Computed values

We ran DFT (PBEsol) on NiPd (space group P-6m2) ((10-10) in-plane biaxial strain of +2.25%) and found that its density of states within about 0.2 eV of the Fermi level is 1.976 states/eV per atom, its mean Fermi velocity is 2.190 10⁵ m/s, its spin polarisation near the Fermi level is -80.03 %, its largest spin moment on one atom is 0.850 μB, its energy relative to the unstrained cell is 11.30 meV/atom and its mean in-plane stress, positive in tension is 6.151 GPa.
We ran PBE+U on Na2MnNiF6 (space group R-3) and found that its calculated gap between filled and empty bands at the mesh's k-points, which can be wider than the band gap (0 if under 0.1 eV) is 3.79 eV.
We ran PET-MAD-S 1.6 (machine-learned potential) on GeO6Si2 (space group C222) (uniaxial [001] strain of +1%) and found that its volume is 14.5 Å³ per atom.
We ran DFT (PBEsol) on AlO4Ta (space group Pbcn) (+1% biaxial strain in (001), no Poisson relaxation) and found that its mean distance to the nearest neighbour is 1.901 Å, its shortest distance from Al to its first shell of neighbours is 1.888 Å and its longest distance from Al to its first shell of neighbours is 1.941 Å.
When Cd3O6Te (space group P21/c) ((001) in-plane biaxial strain of +2%) is calculated with PET-MAD-S 1.6 (machine-learned potential), the energy relative to the unstrained cell is 6.533 meV/atom and the mean in-plane stress, positive in tension is 4.076 GPa.
When SeTeZn2 (space group P3m1) ((11-20) in-plane biaxial strain of +1.5%) is calculated with PET-OMat-S (machine-learned potential) (remark: without LO-TO splitting), the highest zone-center phonon is 186 cm⁻¹.
We ran PBE+D3 on Cd3Se4Zn (space group Pm) (remark: doubtful: it includes the strain energy of another functional's geometry) and found that its energy relative to the P21 order is 7.622 meV/atom.
When AsBiCaMn (space group I4/mmm) is calculated with PET-OMat-S (machine-learned potential), the volume is 24.6 Å³ per atom.
When O6Si2Sn (space group C222) is calculated with GLLB-SC, the calculated smallest direct gap is 6.172 eV.
When Al4As6Ga3P (space group Cm) ((100) in-plane biaxial strain of +2%) is calculated with WC, the calculated smallest direct gap is 0.754 eV.
When AgPd (space group P3m1) ((11-20) in-plane biaxial strain of -2.4%) is calculated with AM05, the volume is 15.3 Å³ per atom.
We ran DFT (PBE) on CdO6Zn5 (space group Cm) (+2.4% biaxial strain in (100), no Poisson relaxation) and found that its hole mass (harmonic mean over directions) is 0.277 m_e and its mean in-plane stress, positive in tension is 5.798 GPa.
When a two-dimensional (2D) nanosheet of HfS2Se2Sn (+1.5% uniaxial strain along the shortest lattice vector, other dimensions fixed) is calculated with DFT (PBEsol) (remark: doubtful), the work function is 5.92 eV.
We ran PBE+D3(BJ) on Mo3TaS6Se2 (space group P3m1) (-4.5% biaxial strain in the (0001) plane) and found that its lattice constant a is 3.075 Å, its lattice constant c is 24.74 Å, its density is 6.713 g/cm³, its mean distance to the nearest neighbour is 2.410 Å, its shortest distance from Mo to its first shell of neighbours is 2.373 Å and its longest distance from Mo to its first shell of neighbours is 2.505 Å.
We ran DFT (PBE) on MgZnO2 (space group P3m1) (+0.8% biaxial strain in the (0001) plane) and found that its strain normal to the (0001) plane is -0.844 %.
We ran DFT (PBEsol) on O8TiZr3 (space group R-3m) and found that its lattice constant a is 3.554 Å, its lattice constant c is 34.28 Å, its density is 5.970 g/cm³ and its mean distance to the nearest neighbour is 2.127 Å.
We ran GLLB-SC on cubic Br3CsPb and found that its electron effective mass is 0.25 electron masses.
When Br2H4MnO2 (space group C2/m) is calculated with LDA+U (remark: not the ground state), the largest spin moment on one atom is 4.489 μB.
We ran PET-OMat-S (machine-learned potential) on HfO5W (space group Pm) ((100) in-plane biaxial strain of +2%) and found that its energy relative to the unstrained cell is 8.100 meV/atom and its mean in-plane stress, positive in tension is 4.254 GPa.
When rocksalt SSc ((110) in-plane biaxial strain of -1.5%) is calculated with BLYP, the lowest optical phonon at the zone centre (negative if imaginary) is 267.7 cm⁻¹.
We ran PBE+D3(BJ) on SbI3Cl8 (space group P-1) (+1% uniaxial strain along [100], other dimensions held) (remark: doubtful) and found that its mean electronic relative permittivity is 4.480 and its long-wavelength refractive index (mean over directions) is 2.117.
When monoclinic LaO4Ta (space group P21/c) (uniaxial [100] strain of +1.5%) is calculated with DFT (PBEsol), the longest distance from O to its first shell of neighbours is 2.032 Å and the mean transverse strain is -0.292 %.
We ran DFT (r2SCAN) on gamma-La (at 2 GPa) and found that its lattice constant a is 4.157 Å, its density is 6.421 g/cm³, its mean distance to the nearest neighbour is 3.600 Å, its shortest distance from La to its first shell of neighbours is 3.600 Å, its longest distance from La to its first shell of neighbours is 3.600 Å and its change in volume is -6.811 %. Measurements on La (bcc, Im-3m) at ambient pressure find a density of 5.97 g/cm³. Measurements on La (γ (bcc), Im-3m) at ambient pressure find a = 4.26 Å (above 865 °C).
When a sheet of BiSbSe3 (+4% biaxial strain in its plane) is calculated with PBE+D3(BJ) (remark: doubtful), the electron affinity is 5.45 eV.